Calculations on an O substitutional on N neighboring a Mg substitutional on B (O_N–Mg_B) in h-boron nitride (P63/mmc, hexagonal) (at the measured lattice, charge -1, spin 1/2, about Cs symmetry, nucleus: N with 3 B at 1.43 to 1.48 Å, 1.48 Å from the atom with the most spin, mean of 2 alike) with PBEsol on HSE06 geometries yield an isotropic hyperfine parameter A_iso of ¹⁴N of 9.14 MHz, a ¹⁴N dipolar HFCC A_dip (A∥ = A_iso + 2A_dip) of 1.70 MHz, an e²Qq/h (¹⁴N) of -0.48 MHz and an integrated spin magnetization in the atom's Voronoi volume of 0.043 electrons. With r2SCAN, we obtain for a perfect crystal of C11b MoSi2 (pulled normal to (101) at 0 K with the lateral lattice held and no shear, in its smallest cell, which allows no slip, tension positive) a normal stress σ at a strain of 30% of 42.0 GPa. Calculations on the etch step (*N)2TiF2 + HF(g) + H2O(g) → (*N)TiF3 + *NH + H2O(g) (HF breaking the Ti-N back bond, with H2O as the proton's relay; once the site has reacted with 1 HF; Ti in place of the reacting Si atom; the site also has a dative bond to *NH2) on β-Si3N4(0001) terminated with 6.0 NH2/nm² and 6.0 NH/nm² (1.50 nm² surface cell) with r2SCAN+rVV10 (remark: a proton is already shared or passed in the adsorbed state) yield a ZPE correction to the co-adsorption energy of the two molecules in the pre-reaction state of 0.14 eV. Calculations on the second transition state in the aqueous cleavage of the Ge-Ge bond of GeH2(OH)-GeH3 (a cluster model of germanium) by water (helped by H3PO4) (3 further explicit waters, etchant at 1 mol/L, direct path with no adduct; at this point: H transfer) with ωB97M-V/SMD//B3LYP-D4 yield an IAO charge on the central Ge atom of 1.18 e and an IAO charge on the leaving Ge of -0.26 e. With r2SCAN, we obtain for In on Si's site with added H near the interface of pseudomorphic Si0.75Ge0.25 on Si(001) (3.4 Å into the Si0.75Ge0.25 from interface 1) (remark: one site in one model; one charge is only metastable; the passivant doesn't stay bonded at the defect; the same calculation in HSE06 missed its lab check) a Fermi level position above the Si0.75Ge0.25 VBM where the stable charge state changes between 0 and -2 of 0.94 eV. With LDA, we obtain for O-site co-substituted BaZrO3 perovskite (1 N + 1 F, 8-f.u. cell) (energetically lowest arrangement found, zero-stress geometry, Pmm2, pseudocubic a ≤ b ≤ c (a shortest, c longest)) (remark: not checked against measurements; its symmetry isn't settled) a cell parameter a of 4.133 angstrom, a cell length b of 4.156 angstrom, a lattice constant c of 4.170 angstrom, a unit-cell volume per formula unit (V/Z) of 71.63 Å3 and an average cation–anion–cation bond angle between linked octahedra of 170.2 °. Calculations on a Si substitutional on Ga neighboring a Si substitutional on Ga (Si_Ga–Si_Ga) in gallium monophosphide (charge +1, spin 1/2, about C2v symmetry, nucleus: P with 1 Si at 2.27 Å and 3 Ga at 2.37 to 2.39 Å, 2.27 Å from the atom with the most spin, mean of 2 alike) with PBEsol on HSE06 geometries (remark: the isotropic part lacks core polarization; in a test radical the isotropic part was over 25% off the all-electron value) yield a ³¹P isotropic hyperfine interaction a_iso of 221 MHz and an anisotropic part of the ³¹P hyperfine tensor, (A∥ − a_iso)/2 of 11.2 MHz. With r2SCAN, we obtain for polar o-Hf0.5Zr0.5O2 with 12.5% of the cations replaced by Y and 3.12% of the O sites left vacant as compensation ((111) film, εxx = εyy = 0%, single SQS cell (Hf14Zr14Y4O62), lowest unconstrained switching pathway found, 32 f.u. switched) (remark: not checked against measurements) a ferroelectric switching barrier of 65.4 meV per formula unit.